N migration by the interstitial mechanism in Ti (P63/mmc) (at the highest saddle for diffusion along [001], N next to 5 Ti) was studied in r2SCAN, where its lower vibrational energy ħω of N perpendicular to the migration path (host atoms fixed) equals 50 meV and its higher N vibrational frequency ħω normal to the jump path in a rigid host lattice equals 83 meV.
the water-solvated anion C4H4NO2⁻ (singlet; ligand, in any protonation state: succinimidate) was studied in ωB97M-V/SMD//B3LYP-D4 with 12 explicit outer waters (remark: a structure keeps a stray imaginary mode), where its ⟨Σq_IAO⟩ of the outer waters equals -0.41 e.
Hf on Ga's site in CuAu-ordered GaAlAs2 (P-4m2) (an ordered alloy, in the growth that favours it most, with chemical potentials relative to the elements of -2.08 eV for Hf and -0.68 eV for Ga) was studied in r2SCAN with HSE06 band edges (remark: not checked against measurements), where its ΔEf(q = +1) with the Fermi energy at the VBM equals 1.01 eV, its ΔEf(q = 0) with the Fermi energy at the VBM equals 2.46 eV, its ΔEf(q = -1) with the Fermi energy at the VBM equals 4.60 eV, its ΔEf(q = -2) with the Fermi energy at the VBM equals 6.78 eV and its defect formation energy at mid-gap equals 1.94 eV.
An O atom (bonded to 2 In and 2 Ga at 1.90 to 2.33 Å) in amorphous In-Ga-Zn-O (In:Ga:Zn = 4:1:1) (sample 4, generated by quenching, no defect introduced) was studied in r2SCAN with semicore states (remark: such values missed their lab check; a learned potential made the glass), where its ¹⁷O quadrupolar coupling constant C_Q equals -2.35 MHz.
LaYO3 (4H) (unstressed) was studied in LDA (remark: not checked against measurements; the 4H hexagonal cell is probably only metastable; the 4H hexagonal cell is partly reconstructed; the 4H hexagonal cell's phonons weren't tested), where its relative phase energy E − E(perovskite) equals 449.0 meV per formula unit.
Within HISS, one added water molecule (whole or as two hydroxyls) in amorphous In-Zn oxide (In:Zn = 1:1) (at a site beside a void where it rests at charge 0 as two hydroxyls, with O bonded to Zn at 1.91 Å, Zn at 2.03 Å, In at 2.34 Å, and O bonded to Zn at 1.97 Å, In at 2.23 Å, Zn at 2.29 Å) (remark: a learned potential made the glass; not checked against measurements, and a related check on crystals missed; one site in one model) is found to have an energy of the hydroxyl pair with respect to the undissociated molecule of -0.57 eV.
the gas-phase dissociative electron attachment e⁻ + BCl2(SMe) → BCl2 + SMe⁻ was studied in B2GP-PLYP-D3(BJ)//ωB97X-D3(BJ) (remark: not checked against measurements), where its reaction threshold energy from thermochemistry at 0 K equals 2.66 eV.
gaseous ZnCl2(PH3) (name: dichloro(phosphine)zinc) was studied in binary-encounter-Bethe (BEB) theory on Hartree-Fock orbitals with an ωB97M-V threshold (remark: not checked against measurements), where its total electron ionization cross section at 12 eV equals 0.292 Å², its total electron ionization cross section at 15 eV equals 2.02 Å², its total electron ionization cross section at 20 eV equals 5.21 Å², its total electron ionization cross section at 30 eV equals 9.44 Å², its total electron ionization cross section at 50 eV equals 12.8 Å² and its total electron ionization cross section at 70 eV equals 13.4 Å².
A Zn atom (with a share of the trapped electrons; neighbours O at 1.87, 2.19 and 2.22 Å; nearest metal In at 2.46 Å; 2.41 Å from the defect) at an O vacancy holding one H (charge -1; as H on metal; the missing O was bonded to 1 In, 1 Ga and 2 Zn; nearest metals In at 1.9 Å, Ga at 1.9 Å, Zn at 2.4 Å, Zn at 2.4 Å and Zn at 3.4 Å) in amorphous In-Ga-Zn-O (In:Ga:Zn = 2:1:3) was studied in HSE06 ΔSCF on r2SCAN geometries (remark: not checked against measurements; a learned potential made the glass; it may ionize in a larger cell; metals trap two of the electrons, and in HSE06 such forms are almost never as stable as charge +1; without the cell's charged background, about 0.2 eV higher per unit of positive charge), where its EB(Zn 2p) − ⟨EB(Zn 2p, defect-free film)⟩ equals 0.52 eV.
the gas-phase ion-pair formation e⁻ + HCOCl → ClCO⁺ + H⁻ + e⁻ was studied in CCSD(T)//ωB97X-D3(BJ) (remark: not checked against measurements), where its reaction threshold energy from thermochemistry at 0 K equals 11.46 eV.
Hf(HBr)(NH)* dissociation into Hf(NH)* and HBr* on the Hf/N-terminated HfN(100) surface was studied in optB88-vdW//rev-vdW-DF2 (remark: the same calculation in rev-vdW-DF2 missed its lab check; the program warned about an electronic state; a pose with a barely broken bond is lower; a lower path, on which other bonds change too, may exist; a reactant or product has no intact minimum), where its forward activation barrier from the adsorbed reactant equals 0.54 eV.
A vacancy–oxygen defect pair (V_N–O_N) in Si2N2O (Cmc21, no. 36) (charge +1, spin 1/2, about C1 symmetry, nucleus: O with 2 Si at 1.70 to 1.71 Å, part of the defect, 4.61 Å from the atom with the most spin) was studied in r2SCAN on HSE06 geometries (remark: this charge is never the stable one; in a test radical the isotropic part was over 25% off the all-electron value), where its Fermi contact hyperfine coupling a_iso of ¹⁷O equals -34.4 MHz and its ¹⁷O dipolar hyperfine coupling T (A∥ = a_iso + 2T) equals -3.71 MHz.
Within HSE06, N on O's site next to N on O's site in α-quartz SiO2 (P3221) (charge +1, spin 1/2, about C1 symmetry, nucleus: N with 1 N at 1.38 Å and 2 Si at 1.81 to 1.87 Å, part of the defect and with the most spin) is found to have an a_iso(¹⁴N) of 21.9 MHz, a nitrogen-14 anisotropic hyperfine parameter (A∥ − a)/2 of 24.8 MHz, a ¹⁴N nuclear quadrupole coupling constant of 3.88 MHz, an asymmetry of the EFG tensor of 0.50, a ∫(ρ↑ − ρ↓) dV over the atom's Voronoi cell of 0.458 electrons and a site-projected net spin of s character (PAW sphere) of 0.013 electrons.
Within r2SCAN, an O atom (bonded to 4 Zn at 1.92 to 2.04 Å) in amorphous InZnO_x (In/Zn = 1/3) (sample 1, generated by quenching, no defect introduced) (remark: such values missed their lab check; a learned potential made the glass) is found to have a ¹⁷O quadrupolar coupling constant C_Q of -1.46 MHz and an asymmetry ηQ of the quadrupole coupling tensor of 0.67.
The model's 27 Al atoms bonded to five O in the amorphous Al2O3 in a stack of TaN(001)/a-Al2O3/TaN(001) MIM structure with 4.8 added oxygen atoms per nm² was studied in PBEsol on r2SCAN geometries (remark: atoms' shifts narrowly missed their lab check; one small model of the interface; the stack has a lower, rebuilt form; the shift's zero is unsure by a few tenths of an eV; the frozen core made Al's shifts 12% off in test molecules), where its site-averaged initial-state Al 2p XPS shift relative to the mean line 3 to 5.5 Å away from the metal in amorphous Al2O3 equals 0.08 eV, its lowest Al 2p binding energy shift in the initial-state approximation, relative to the average binding energy in amorphous Al2O3 at 3–5.5 Å from the metal equals -0.71 eV and its maximum initial-state Al 2p core-level shift relative to the mean line in amorphous Al2O3 3 to 5.5 Å from the metal equals 0.86 eV.
Within harmonic transition-state theory on RPBE//rev-vdW-DF2, the reaction Al(C2H5)2(EtCp)* → Al(C2H5)(EtCp)* + C2H5* on Al/Ir-terminated IrAl(110) is found to have a log10 of the forward rate constant in s⁻¹ at 200 °C of 9.0, a log10 of the forward rate constant in s⁻¹ at 300 °C of 9.8, a log10 of the forward rate constant in s⁻¹ at 400 °C of 10.4, a log₁₀(k_−1/s⁻¹), reverse step, per site with θ = 1 for each reacting adsorbate, T = 300 °C of 4.8 and a log10 of the reactive sticking coefficient at 300 °C of -3.8.
Within r2SCAN with HSE06 band edges, sodium at an interstitial site (Na_i) in InAl7N8 (Cm, no. 8) (ordered alloy, Δμ_Na = -0.84 eV relative to the elemental phase) (remark: a lower state may be missing; not checked against measurements) is found to have a ΔEf(q = +1) with the Fermi energy at the VBM of 1.93 eV, a ΔEf(q = -1) with the Fermi energy at the VBM of 11.70 eV and a defect formation energy at mid-gap of 4.19 eV.
trimethylaluminum (TMA) adsorbed on clean Ni(100) (molecularly adsorbed at 1.04 per nm²) was studied in r2SCAN+rVV10 (remark: at best metastable, as a reacted form is lower in r2SCAN+rVV10), where its shortest bond from adsorbate Al to surface Ni equals 2.30 Å, its shortest bond from adsorbate C to surface Ni equals 2.05 Å, its largest adsorption-induced change in Al-C bond length equals 0.220 Å and its largest adsorption-induced change in C-H bond length equals 0.028 Å.
Within r2SCAN, an O atom (bonded to 1 In and 3 Ga; to 1 In and 2 Ga without the defect; 3.07 Å from the defect) at an O vacancy (charge +2; the missing O was bonded to 1 In and 2 Ga; nearest metals Ga at 1.8 Å, In at 2.3 Å, Ga at 2.7 Å, Ga at 2.8 Å and In at 3.2 Å) in amorphous In-Ga oxide (In:Ga = 1:1) (remark: such values missed their lab check; a learned potential made the glass; includes a lasting rearrangement of the glass) is found to have a ¹⁷O quadrupolar coupling constant C_Q of -2.94 MHz and an asymmetry ηQ of the quadrupole coupling tensor of 0.67.
the reaction Mo((CH3)3CNH2)(NH2)* → Mo(NH2)* + (CH3)3CNH2* on Mo/N-terminated β-Mo2N(001) was studied in rev-vdW-DF2 (remark: an earlier saddle may be higher), where its breaking Mo-C bond distance at the TS equals 3.45 Å, its abs(ν_imag) at the TS, rigid slab equals 120 cm-1, its q_ads(TS), net Bader charge equals -0.08 e and its E_ZPE(TS) − E_ZPE(IS) equals -0.07 eV.
CNC(CH2)NC(a) → CH2CNC(a) + CN(a) on oxygen-precovered ruthenium (0001) at 9.8 O nm⁻² (A = 1.02 nm²) was studied in rev-vdW-DF2, where its breaking C-N bond distance at the TS equals 2.31 Å, its abs(ν_imag) at the TS, rigid slab equals 204 cm-1, its q_ads(TS), net Bader charge equals -0.54 e and its E_ZPE(TS) − E_ZPE(IS) equals -0.10 eV.
Within ωB97X-D3(BJ), gaseous CuCl(NCMe) (name: (acetonitrile)chlorocopper) is found to have an energy of zero-point vibrations of 1.324 eV, a smallest harmonic wavenumber of 52 cm-1 and a highest normal-mode frequency (harmonic) of 3177 cm-1.
Within RPBE//r2SCAN+rVV10, the reaction In* + 3 F* + 2 pyridine(g) → In vacancy + InF3(py)2(g) (py = pyridine) at a top In atom (originally bonded to 3 O and 3 F) on fluorine-terminated bixbyite-type In2O3(111) with a F surface density of 3.4 nm⁻² (cell area 1.78 nm²) (remark: not checked against measurements) is found to have an overall energy of reaction per atom etched of 2.02 eV.
Within r2SCAN + SOC + Boltzmann transport with a constant mean free path, MgRuSn4 (I4/mcm, no. 140) (crystal structure from r2SCAN) (remark: the same calculation in r2SCAN missed its lab check; the mean Hall coefficient's sign depends on the scattering that is assumed; so anisotropic that a polycrystal's value can lie far from the mean) is found to have an ordinary Hall effect (OHE) coefficient in a weak a-axis magnetic field at 295 K (negative for electrons) of -18.8 ×10⁻¹⁰ m³/C, a RH (ordinary, B → 0, B ∥ c, T = 295 K, negative if electron-like) of -24.4 ×10⁻¹⁰ m³/C and an ordinary RH at 295 K (low-field limit, directional average, negative if electron-like) of -20.7 ×10⁻¹⁰ m³/C.